{"compound": "ordered TiPtGe₀.₅Si₀.₅", "space_group": "No. 160", "method": "vdW-DF-cx", "formation energy [eV atom⁻¹]": -0.9}
{"compound": "Ta₂PtPd", "space_group": "No. 65", "system": "+1% biaxial strain in the (001) plane", "method": "DFT (r2SCAN)", "remark": "doubtful", "strain-induced change in total energy [meV per atom]": 4.903}
{"compound": "cubic Th3P4-type titanium(IV) nitride", "method": "PET-OMat-S (machine-learned potential)", "formation energy [eV atom⁻¹]": -1.3}
{"compound": "ordered Ge₀.₅Si₂.₅N₄", "space_group": "No. 216", "system": "at 4 GPa", "method": "DFT (r2SCAN)", "remark": "without LO-TO splitting", "top zone-centre optical mode [cm^-1]": 1007}